Computed values

Compound  Space group  Theory  Orientationally averaged effective hole mass (harmonic average) [m_0]
trigonal SrZrSeO6  P312  r²SCAN  4.771